Simulation summary

When Ir(100) slab with a SiH adsorbate layer (surface cell area 1.19 nm²) is calculated with RPBE//rev-vdW-DF2, the average formation energy per adsorbate at a coverage of 10.9 nm⁻², relative to gas-phase SiH4 and H2 is -1.95 eV, the average formation energy per adsorbate at a coverage of 11.8 nm⁻², relative to gas-phase SiH4 and H2 is -1.80 eV and the average formation energy per adsorbate at a coverage of 13.4 nm⁻², relative to gas-phase SiH4 and H2 is -1.50 eV. We ran r2SCAN+rVV10//rev-vdW-DF2 on the reaction SiH2SiH2* → 2 SiH2* on Ni-terminated δ-Ni2Si(100) (axes b < a < c) precovered with 2.9 PF3 per nm² (surface cell area 1.05 nm²) (remark: the same calculation in rev-vdW-DF2 missed its lab check on clean surfaces' barriers; the layer rearranges into a higher form than its reference, and a lower one may exist; an earlier saddle may be higher) and found that its forward activation barrier from the adsorbed reactant is 0.98 eV, its E_a,rev (from separately adsorbed products) is 0.89 eV and its coverage-induced shift of the transition-state energy from its clean-surface value, both relative to the gas phase is 0.86 eV. When a loss peak (mostly the Ge-H stretch of GeH bonded to three Si) in the infrared difference spectrum (after less before, reacting groups only, field normal to the surface, 20 cm-1 line width) of the step H* + H* → H2(g) (at two neighbouring top atoms (Ge-H and Ge-H)) on H-covered Si(111) (1.2 nm² cell) is calculated with r2SCAN+rVV10 (remark: not checked against measurements; the product may have lower forms), the loss of infrared intensity per cell, expressed as that of a single line of equal height is 49 km/mol. We ran r2SCAN+rVV10 on the ligand transfer F* + ZrCl4 → Cl* + ZrFCl3, which hands Cl to a top Zn atom (originally bonded to 4 F and 1 O) on fluorinated wurtzite ZnO(10-10) with 11.9 F/nm² (1.34 nm² surface cell) (remark: this method missed its lab check on barriers; a higher saddle may lie on the way; other bonds change too; the surface is metastable, as it has a lower form) and found that its activation energy from the adsorbed state is 0.36 eV. We ran LAK on r2SCAN geometries on an O atom (neighbours Zn at 1.91 Å (which has 4 O), Zn at 1.93 Å (3 O), Zn at 2.16 Å (4 O), In at 2.22 Å (6 O); 2.67 Å from the defect) at an O vacancy with one H 2.3 Å away (charge 0; as H on metal; the missing O was bonded to 1 In and 3 Zn; the metals nearest to the vacant site are Zn at 1.7 Å, Zn at 1.8 Å, Zn at 1.8 Å, In at 2.3 Å and Ga at 3.6 Å) in amorphous InGaZnO_x (In/Ga/Zn molar ratio 1/1/4) (remark: a learned potential made the glass; it may ionize in a larger cell; this form is never the stable one in HSE06) and found that its s-like net spin within the atom's PAW radius is 0.002 electrons and its on-site p spin magnetisation within the PAW radius is 0.043 electrons. When the Mg–N complex (Mg_B–N_B) in hexagonal BN (at the measured lattice, charge 0, spin 1/2, about C1 symmetry, nucleus: Mg with 4 N at 1.88 to 2.20 Å, part of the defect, 2.83 Å from the atom with the most spin) is calculated with hybrid DFT (HSE06) (remark: the isotropic part lacks core polarization), the ²⁵Mg principal hyperfine coupling constant of smallest magnitude is -1.92 MHz, the principal value of A(²⁵Mg) with the second-largest magnitude is -2.08 MHz and the ²⁵Mg principal hyperfine coupling constant of largest magnitude is -3.34 MHz. When interstitial Pt in Ga3AlP4 [P-43m] (an ordered alloy) is calculated with DD-RSH-CAM (remark: a lower state may be missing; a charge may not be stable; this method missed its lab check), the maximum stable charge state is 2 e. We ran DFT (r2SCAN) on an O atom (bonded to 2 Ga and 1 Zn; 2.94 Å from the defect) at an O vacancy holding one H (charge +1; as H on metal; the missing O was bonded to 1 In, 1 Ga and 1 Zn; nearest metals Zn at 1.8 Å, In at 2.0 Å, Ga at 2.5 Å, Ga at 3.3 Å and In at 3.7 Å) in amorphous InGaZnO4 generated with a cooling rate of 3 K/ps (remark: not checked against measurements; a learned potential made the glass; without the cell's charged background, about 0.2 eV higher per unit of positive charge; with the core hole its sign may differ) and found that its O 1s BE shift (initial state only) vs. mean O BE of the defect-free film is 0.08 eV and its ΔE_B(O 1s, initial state) with respect to the same site in the defect-free cell is 0.04 eV. When a Zn atom (bonded to 4 O at 1.89 to 2.08 Å and 1 F at 2.18 Å; bonded to the added F; 6.6 Å into the amorphous InGaZnO4 from the interface) at Sn on Ga's site with added F (charge 0; 5.0 Å into the amorphous InGaZnO4 from the interface) in a stack of bilayer model 2 of a-SiO2 on top of a-InGaZnO4 is calculated with PBEsol ΔSCF on HSE06 geometries (remark: atoms' shifts narrowly missed their lab check; one small model of the interface), the Zn 2p CLS vs. mean BE inside defect-free a-InGaZnO4 is -0.21 eV, the zinc 2p chemical shift excluding final-state screening, referred to the average photoemission line inside the amorphous InGaZnO4 film without the defect is -0.23 eV and the Zn 2p final-state shift, referenced to the mean peak position in the interior of the pristine amorphous InGaZnO4 is 0.02 eV. When As on Si's site next to F on C's site in 4H-SiC [P63mc] (4H polytype, charge +1, spin 1/2, on the hexagonal site of Si and the quasi-cubic site of C, about C1 symmetry, nucleus: C with 4 Si at 1.87 to 1.89 Å, 4.62 Å from the atom with the most spin) is calculated with r2SCAN on HSE06 geometries (remark: in a test radical the isotropic part was over 25% off the all-electron value), the isotropic HFCC for ¹³C is 22.7 MHz and the axial component b of the carbon-13 hyperfine tensor (A∥ = a + 2b) is 1.07 MHz. We ran r2SCAN with a full core hole on an O atom (neighbours Ga at 1.85 Å (which has 5 O), Ga at 1.88 Å (5 O), Ga at 1.94 Å (4 O); 2.62 Å from the defect) at an O vacancy (charge 0; the missing O was bonded to 3 Ga; nearest metals Ga at 1.5 Å, Ga at 1.6 Å, Ga at 2.1 Å, Ga at 3.3 Å and Ga at 3.4 Å) in amorphous In-Ga oxide (In:Ga = 1:5) (1 eV broadening, energy scale calibrated to ZnO's measured peak) (remark: such values missed their lab check; a learned potential made the glass) and found that its E_onset (O K-edge, σ = 0.25 Mb) is 532.26 eV, its center of mass of the O K-edge XAS spectrum between 528 and 548 eV is 539.11 eV, its oxygen K-edge absorption peak energy (1st of 5 peaks) is 534.0 eV, its hν at the 2nd of 5 O K-edge absorption maxima is 535.7 eV, its energy of the 3rd of 5 absorption maxima at the oxygen K edge is 538.3 eV and its location of the 4th of 5 maxima in the O K-edge absorption cross-section is 541.3 eV. When the aqueous cleavage of the Ti-N bond of Ti(OH)3-NHTi(OH)3 (a cluster model of the oxidised surface of a nitride of Ti) by acetic acid (3 extra explicit H2O, [etchant] = 1 M, incoming ligand coordinates to the metal first) is calculated with PBE0-D3(BJ)/SMD//B3LYP-D4 (remark: this method missed its lab check; the metal has fewer neighbors than in many solids, so may react far more easily than its film; the metal may hold too few waters; ωB97M-V's barriers on metals are below measured ones; forms with a further bridge, which can be much lower, were left out), the Gibbs free energy barrier at 25 °C (largest rise from the reactants or any preceding minimum) is 16.2 kJ/mol and the log10 of the per-bond transition state theory rate in s⁻¹ at 25 °C in 1 M etchant is 10.0. We ran HSE06 on r2SCAN geometries on interstitially incorporated Mo in amorphous Al2SiO5 (q = +2, mean over supercells) (remark: not checked against measurements; a learned potential made the glass; a lower path may be missing) and found that its migration barrier over 10 Å from the lowest-energy site is 2.55 eV. We ran rev-vdW-DF2 on an ordered monolayer of the amine C10H6F17N (R-NH2 → RNH2*, R = 1H,1H,2H,2H-perfluorodecyl) on bare Cu(110) surface (2-molecule cell, 3.19 molecules/nm²) and found that its no. of gauche bonds in tails is 0 per cell, its average number of bonds between adsorbate and surface, N_b is 1 per molecule and its mean bond length between adsorbate N and surface Cu is 2.10 angstrom. When an O atom (bonded to 3 Ga; 2.82 Å from the defect) at an O vacancy holding one H (charge +1; as H on metal; the missing O was bonded to 3 Ga; nearest metals Ga at 1.7 Å, Ga at 1.9 Å, Ga at 2.8 Å, Ga at 2.9 Å and Ga at 3.2 Å) in amorphous Ga2O3 is calculated with LAK on r2SCAN geometries (remark: such values missed their lab check; a learned potential made the glass), the ¹⁷O QCC (C_Q) is 3.97 MHz. When an O atom (bonded to 1 In and 3 Zn; 2.81 Å from the defect) at interstitial H (charge -1; as H on metal; nearest metals Zn at 1.6 Å, Zn at 1.8 Å, Zn at 2.2 Å, Zn at 3.3 Å and Zn at 3.3 Å) in In-Zn-O in the amorphous phase (In:Zn at. ratio 1:5) is calculated with LAK on r2SCAN geometries (remark: such values missed their lab check; a learned potential made the glass; usually not the lowest form at this charge; includes a lasting rearrangement of the glass), the ¹⁷O QCC (C_Q) is -1.66 MHz. We ran ωB97X-D3(BJ) on the reactant complex of the gas-phase ligand exchange Rh(EtCp)(chd) + AlH3 → RhH(chd) + AlH2(EtCp) (singlet; chd: 1,3-cyclohexadiene) and found that its length of the Rh–C bond that is cleaved in the reaction is 2.20 angstrom, its Mayer bond index of the Rh-C bond that the reaction cleaves is 1.91, its length of the Al–H bond that is cleaved in the reaction is 1.60 angstrom, its Mayer bond index of the Al-H bond that the reaction cleaves is 0.91, its Rh–H separation for the bond created by the reaction is 3.40 angstrom and its Mayer bond index of the Rh-H bond that the reaction creates is 0.03. When Nb on Al's site in AlSb [F-43m] (with the pure elements as reservoirs) is calculated with rev-vdW-DF2 with HSE06 band edges (remark: not checked against measurements), the formation energy (E_F = E_g/2) is 2.65 eV and the preferred defect charge q with the electron chemical potential at mid-gap is 0.00 e. We ran r2SCAN+rVV10 on an isolated ZnO(0001) slab of 7 cation planes built from the P6_3mc wurtzite phase (2×2 surface cell, positive face with 2 OH⁻ added, negative face with 2 H⁺ added, 1 Mg replacing Zn per 36 Å² cell, located in the negative face's outermost cation layer) (remark: not checked against measurements) and found that its dopant-induced mean bond-vector change of cation layer 7 (layers counted from the polarization's positive face) is 0.04 angstrom. We ran rev-vdW-DF2 on the reaction ZrCl4* + AlH3* → AlH3Cl* + ZrCl3* on Al-terminated D023-ZrAl3(110) and found that its d_TS(Zr-Cl), breaking bond is 3.71 angstrom, its TS Cl···Al distance (bond formation) is 2.30 angstrom, its ν_imag of the transition state (magnitude, slab frozen) is 55 cm^-1, its total net Bader charge of the adsorbed species in the TS geometry is -2.24 e and its E_ZPE(TS) − E_ZPE(IS) is -0.01 eV. We ran hybrid DFT (HSE06) on polar orthorhombic (Pca21) Hf0.5Zr0.5O2 with Al on 6.25% of the cation sites and H on 3.12% of the anion sites (stress-free, one quasi-random Hf15Zr15Al2O62H2 cell, single domain, axis 1 the long one and 3 along the polarization as counted from fluorite) (remark: not checked against measurements) and found that its piezoelectric coefficient d33 is -1.9 pm/V, its piezoelectric coefficient d31 is -4.6 pm/V, its piezoelectric coefficient d32 is -1.5 pm/V, its piezoelectric coefficient d15 is -5.0 pm/V, its piezoelectric coefficient d24 is 8.0 pm/V and its d33,f with in-plane substrate clamping, along c is -3.52 pm/V. When the Si–Te complex (Si_Sb–Te_Sb) in GaSb (charge state 0, Cs symmetry) is calculated with DFT (r2SCAN), the mean Si–Ga distance over 4 neighbors of the defect Si atom in a 64-site cell with one k-point is 2.428 angstrom and the net integrated spin magnetization is 0 Bohr magnetons. We ran HISS on the Al–vacancy complex (Al_Si–V_O) in α-quartz SiO2 [P3221] (M_tot = 0 μ_B at q = +1, M_tot = 1 μ_B at q = 0, metastable state at q = 0) (remark: one charge is never the lowest (negative U); one vibration describes it poorly; from an extrapolated curve; such values missed their lab check) and found that its Huang–Rhys factor for lattice relaxation after the charge-state change +1 → 0, evaluated in charge state 0 is 49. We ran r2SCAN+rVV10 on wurtzite GaN with Sr on 25% of the cation sites and Si on 25% of the cation sites (stress-free, one quasi-random Ga24Sr12Si12N48 cell) and found that its average Bader charge of Ga is 1.62 e, its average Bader charge of Sr is 1.46 e, its average Bader charge of Si is 3.09 e and its average Bader charge of N is -1.95 e.